First-principles data

Q: What does DD-RSH-CAM give for interstitial gold (Au_{i}) in sinoite (Si2ON2) (remark: a lower state may be missing; the carriers may be the host's own; a charge may not be stable; a further charge may be stable; this method missed its lab check)?
A: The highest stable defect charge state is 3 e.

Task: estimate the r2SCAN+rVV10 with HSE06 band edges result for interstitial phosphorus (P_{i}) in 2H-MoS2 (remark: a lower state may be missing).
Answer: highest stable defect charge state 0.00 e and lower limit of the stable charge states -1 e

Task: estimate the r2SCAN with HSE06 band edges result for interstitial iron (Fe_{i}) in α-Si3N4 (remark: a lower state may be missing; a further charge may be stable).
Answer: highest stable defect charge state 2 e

Q: What does DD-RSH-CAM give for interstitial Mo in α-SnO [P4/nmm] (remark: a lower state may be missing; this method missed its lab check)?
A: The highest stable defect charge state is 1 e and the lower limit of the stable charge states is 0.00 e.

Q: What does HSE06 give for substitutional magnesium on the gallium site (MgGa) in monoclinic Ga2O3 (4i lattice site, nearest-neighbour shell of 6 O atoms, mean separation 2.00 Å) (remark: a lower state may be missing; the carriers may be the host's own; a charge may not be stable; a further charge may be stable; not checked against measurements)?
A: The highest stable defect charge state is 1 e.

Q: What does DD-RSH-CAM give for interstitial hydrogen (H_{i}) in zinc-blende AlP [F-43m] (remark: this method missed its lab check)?
A: The highest stable defect charge state is 1 e and the lower limit of the stable charge states is -1 e.

Q: What does HSE06 give for substitutional molybdenum on the cadmium site (MoCd) in wurtzite CdS?
A: The highest stable defect charge state is 2 e and the lower limit of the stable charge states is 0.00 e.

Q: What does r2SCAN+rVV10 with HSE06 band edges give for substitutional tantalum on the bismuth site (TaBi) in BiSbTe3 [P2/m] (ordered phase of the alloy) (remark: a further charge may be stable; this method missed its lab check)?
A: The highest stable defect charge state is 2 e and the lower limit of the stable charge states is 0.00 e.

Task: estimate the r2SCAN with HSE06 band edges result for substitutional rhodium on the zirconium site (RhZr) in ZrO2 [P42/nmc] (remark: a further charge may be stable).
Answer: highest stable defect charge state 7 e and lower limit of the stable charge states -5 e

Q: What does HSE06 give for Au on Si's site in zinc-blende GeSi [F-43m]?
A: The highest stable defect charge state is 1 e and the lower limit of the stable charge states is -1 e.

Q: What does HSE06 give for interstitial Al in Si2CN4 [Aea2] (remark: a lower state may be missing; a further charge may be stable; this method missed its lab check)?
A: The highest stable defect charge state is 3 e.

Task: estimate the r2SCAN with HSE06 band edges result for substitutional molybdenum on the hafnium site (MoHf) in polar orthorhombic HfO2 [Pca21].
Answer: highest stable defect charge state 2 e and lower limit of the stable charge states -4 e